Within PET-OMAD-S+D3(BJ) (machine-learned potential), a neutral Se interstitial in Ga8TeSe5S2 [P3m1] (48-atom cell, from the pure elements) (remark: doubtful) is found to have an E_f of 0.97 eV.

Within r2SCAN+SOC, a neutral Si vacancy (VSi) (site 1 of 2) in TaSi3C4 [Amm2] (cell size N_atoms = 32) (remark: doubtful: the average over energy may be far from the value at the Fermi level itself, and can even change the other way) is found to have a mean density of states in a window of roughly ±0.4 eV centred on E_F of 0.082 states/eV per atom.

a RaAgPoF(100) slab [P4/nmm] (4.7 Å slab) was studied in N12, where its CBM depth below vacuum equals 2.66 eV.

A (100)-oriented surface of Ru-Ir compound RuIr5 [Cmmm] (3.8 Å slab) was studied in HSE, where its mean density of states in a window of roughly ±0.2 eV centred on E_F equals 1.393 states/eV per atom.

Within LDA, RhNi2Al3 [P4/mmm] (remark: doubtful: it includes the strain energy of another functional's geometry) is found to have a formation enthalpy of -0.82 eV atom⁻¹.

the Mg-Sc-Zr compound Mg2Sc2Zr [I4/mmm] was studied in PET-OMAD-S (machine-learned potential), where its B_0 equals 47 GPa.

Within PET-OMat-S (machine-learned potential), Sr3CaPt2Cu2Al8 [Cm] is found to have an aggregate shear-wave velocity V_S of 2.696 km/s and an elastic Debye temperature θ_D of 320.2 K.

Substitutional Hf on the Zr site (HfZr) in B33 ZrAl (1 out of 12) was studied in SG4, where its mean density of states in a window of roughly ±0.4 eV centred on E_F equals 0.793 states/eV per atom.

CoCu2 [P2/m] was studied in MEAM (force field), where its V/N equals 11.7 Å3/atom.

Within Stillinger-Weber (force field), Hg4ZnSe2Te3 [Imm2] is found to have a modulus of rigidity (Hill average) of 17.02 GPa, a VRH Young's modulus of 45.69 GPa, a Voigt-Reuss-Hill Poisson ratio ν_VRH of 0.342, a polycrystalline longitudinal sound velocity of 3.029 km/s, an aggregate shear-wave velocity V_S of 1.484 km/s and an elastic Debye temperature θ_D of 159.2 K.

Ba4Ru4AsP3 [I4mm] was studied in r2SCAN+SOC, where its formation enthalpy equals -0.93 eV atom⁻¹.

Within PBEsol+DMFT, the Ti-Co compound Ti5Co7 [P-3m1] is found to have a maximum dynamically screened moment of a d shell in the paramagnetic state of 0.361 μB, a largest unscreened (instantaneous) d-shell local moment of 1.643 μB and a quasiparticle mass enhancement factor m*/m_b of 1.384.

A neutral Zn vacancy (site 3 of 5) in MgCd2Zn5O8 [Pm] (32-atom cell) was studied in GGA-PBEsol (remark: doubtful: the moment doesn't fit the electron count, so bands are partly filled on this k-mesh), where its calculated maximum gap around the Fermi energy equals 0.407 eV and its calculated HOMO-LUMO energy gap ΔE_HL equals 0.000 eV.

A two-dimensional structure of vanadium cadmium bromide V2CdBr6 [C2/m] (layer number N = 1) was studied in HSE06+D3 (remark: not the ground state), where its total magnetic moment per atom equals 0.67 μ_B/atom.

the sodium scandium chromium oxide Na2ScCrO4 [P2/m] was studied in r²SCAN, where its lattice parameter a equals 5.281 Å, its lattice constant b equals 3.076 Å and its lattice parameter c equals 5.646 Å.

Au2Ag [Cmcm] was studied in r²SCAN, where its lattice parameter a equals 4.137 Å, its lattice constant b equals 12.26 Å and its lattice parameter c equals 4.125 Å.